the gas-phase reaction PCl2I → PCl2 + I was studied in CCSD(T)//PBE0-D3(BJ), where its bond dissociation energy at 298 K (as an enthalpy) equals 183.4 kJ mol⁻¹.
An interstitial hafnium atom in elemental silicon-I (total magnetic moment 2 μB for q = +2 and 3 μB for q = +1) was studied in HSE06 (remark: the spin is unsure; such values missed their lab check), where its full width at half maximum of the emission band at 0 K for electron capture at charge +2 equals 0.10 eV and its 0 K emission peak width (FWHM) for capture of a VBM hole by the +1 charge state equals 0.11 eV.